Calculated properties

[DFT-HSE06] Cd1 Cu2 Ga2 S6 Zn1 (P1), +1.2% biaxial strain in the (001) plane: calculated smallest direct gap = 1.597 eV, hole mass (harmonic mean over directions) = 0.522 m_e, energy relative to the unstrained cell = 2.646 meV/atom, mean in-plane stress, positive in tension = 1.718 GPa
[DFT-HSE06] double perovskite Ca2LaNbO6, +0.5% uniaxial strain along [001]: calculated smallest direct gap = 5.064 eV
[HSE06+D3] C10H10O4Te2 (P-1), at 1 GPa: calculated smallest direct gap = 3.628 eV, hole mass (harmonic mean over directions) = 1.075 m_e
[r²SCAN+D3(BJ)] orpiment (arsenic(III) sulfide), -1% biaxial strain in the (010) plane: calculated smallest direct gap = 2.354 eV; vs measured: unstrained As2S3 (phase not stated): smallest direct gap 2.9 eV (single crystal, 10 K, strong direct-transition edge, optical absorption)
[DD-PBE0] SrMgPF (P4/nmm): calculated smallest direct gap = 2.743 eV
[DFT-r2SCAN] Cd5 Hg3 S7 Se1 (P3m1), on the lattice of Hg3Zn5S7Se: calculated smallest direct gap = 0.839 eV
[DFT-HSE06] Al4 Ga1 N2 P3 (R3m): calculated smallest direct gap = 0.469 eV
[LC-ωPBE] orthorhombic silicon disulfide, -1% uniaxial strain along [001]: calculated smallest direct gap = 9.749 eV